r2SCAN meta-GGA run on TiCuB (Cmcm), (001) surface, 7.5 Å film finished: density of states within about 0.2 eV of the Fermi level = 0.494 states/eV per atom